Compound; Space group; Functional; E_f [eV/atom]; experiment
barium iodate; Cc; r2SCAN+rVV10; -1.2; Ba(IO3)2 (C2/c): formation enthalpy -997.5 kJ/mol (298 K)
Be3AlN3; P63/mmc; hybrid DFT (HSE06); -1.2; -
Co4Si7P; P-43m; DFT (r2SCAN); -0.4; -
IrSi2; Cmce; rev-vdW-DF2; -0.4; -
Zr7N6H2; R-3m; DFT (r2SCAN); -1.7; -
HgCdZn; C2/c; r2SCAN+rVV10; 0.0; -
ordered Mg0.75Hg0.25Te; I-42m; r2SCAN+rVV10; -0.8; -
TiGeAs; P4/nmm; DFT (r2SCAN); -0.6; -
CsCdIBr2; P4/mmm; DFT (r2SCAN); -1.4; -
Ba2WO5; Pca21; DFT (r2SCAN); -2.9; -
Zr2Ir2GeTe; P-4m2; DFT (PBEsol); -0.8; -
Cs2MnO2; Ibam; r2SCAN+U; -1.6; -